Calculated properties

Compound & System & Method & Remark & Result \\
\hline
AlCl4* → AlCl3* + Cl* on Al/Rh-terminated RhAl(110) & - & RPBE//rev-vdW-DF2 & this method puts whole depositions too far uphill & ΔE_rxn (species adsorbed separately) -0.29 eV \\
bare Ru(0001) & reaction Mo(MeCp)(CO)2(NO) → Mo(MeCp)(CO)2* + NO* (Mo(MeCp)(CO)2(NO) = dicarbonyl(methylcyclopentadienyl)(nitrosyl)molybdenum), 1.01 nm² cell & optB88-vdW//r2SCAN+rVV10 & not checked against measurements & reaction energy from the separated reactants to the adsorbed products -3.64 eV \\
NH* + O* → OH* + N* step on the Si-terminated (112) facet of tetragonal MoSi2 & - & rev-vdW-DF2 & not checked against measurements; the surface itself rearranges & ΔE_rxn (species adsorbed separately) 0.05 eV \\
H abstraction from adsorbed BHOC(CH3)(CHC(CH3)(O)), giving BOC(CH3)(CHC(CH3)(O))* + H*, on Co(0001) & - & RPBE//rev-vdW-DF2 & not checked against measurements & ΔE_rxn (species adsorbed separately) 0.05 eV \\
elementary step *SiH3Cl → *SiH2Cl + *H on the Si/Ti-terminated (131) facet of TiSi2 (C54 structure, a < b < c) & - & optB88-vdW//rev-vdW-DF2 & not checked against measurements & ΔE_rxn (species adsorbed separately) -0.20 eV \\
hydroxylated wurtzite ZnO(0001) with 5.6×10¹⁴ cm⁻² bridging OH groups & reaction OH* + aniline → NHPh* + H2O (surface group's replacement), 1.08 nm² surface cell & r2SCAN+rVV10 & not checked against measurements; the polar slab has an unscreened field; the product isn't quite the equation's & reaction energy from separated reactants to separated products 0.11 eV; reaction energy from separated reactants to adsorbed products, before desorption -1.27 eV; desorption energy of the gaseous product 1.38 eV \\
Si(100)(2×1)-Cl, one Cl atop each dimer atom & etch step (*Si)GeCl3 + Cl2(g) → *SiCl + GeCl4(g) (Cl2 breaking the last Ge-Si back bond; once the site has reacted with 2 Cl2; Ge in place of the reacting Si atom), 1.18 nm² surface cell & ωB97M-V//r2SCAN+rVV10 & not checked against measurements; includes the strain of a crowded layer & reaction energy from the separated reactants to the separated products -3.63 eV \\
hydroxylated m-HfO2(-111) with 2.3 terminal and 2.3 bridging OH groups per nm² & reaction OH* + MeSO3H → O3SMe* + H2O (surface group's replacement), 1.31 nm² surface cell & rev-vdW-DF2//r2SCAN+rVV10 & not checked against measurements & reaction energy from separated reactants to separated products -1.10 eV; reaction energy at the most stable site found, from separated reactants to separated products -1.48 eV; reaction energy from separated reactants to adsorbed products, before desorption -2.25 eV; desorption energy of the gaseous product 1.15 eV \\
surface reaction AlH(CH3)2* + ScCl3* ⟶ AlH(CH3)2Cl* + ScCl2* on the Al/Sc-terminated Al3Sc(111) slab & - & rev-vdW-DF2 & this method puts whole depositions too far uphill & ΔE_rxn (species adsorbed separately) 0.74 eV \\
*OSiO → *SiO + *O on Al3Ti(110) (Al-terminated) & - & optB88-vdW//rev-vdW-DF2 & not checked against measurements; the surface itself rearranges & ΔE_rxn (species adsorbed separately) -0.17 eV \\
dissociation of adsorbed H2 into 2 H adatoms on Ir(111) with CH preadsorbed at 7.8 nm⁻² & surface cell area 1.03 nm² & optB88-vdW//rev-vdW-DF2 & not checked against measurements & ΔE_rxn (species adsorbed separately) -0.46 eV \\
the reaction Ni(CH2CHCH2)(CH2CHCH)* → Ni(CH2CHCH2)* + CH2CHCH* on Ni-terminated δ-Ni2Si(100) (axes b < a < c) & - & optB88-vdW//rev-vdW-DF2 & this method puts whole depositions too far uphill & ΔE_rxn (species adsorbed separately) 0.00 eV \\